Simulation summary

compound & system & method & remark & difference of the Se 3d binding energy from that of gaseous H2Se (the solid's counted from the valence band maximum of Al0.25Ga0.75N, and the gas's from the vacuum level) [eV] \\
\hline
Si$_{3}$N$_{4}$ on polar Al$_{0.25}$Ga$_{0.75}$N surfaces & added Se atom (bonded to 2 Si at 2.27 to 2.29 Å and 1 Al at 2.38 Å; 1.4 Å into the amorphous Si3N4 from the interface at the metal face (0001) of Al0.25Ga0.75N) at an N dangling bond (backed by two Si and one Al) with Se in place of the N (charge 0; 1.4 Å into the amorphous Si3N4 from the interface at the metal face (0001) of Al0.25Ga0.75N) in a stack & r2SCAN ΔSCF on HSE06 geometries & atoms' shifts narrowly missed their lab check; one small model of the interface & -9.48 \\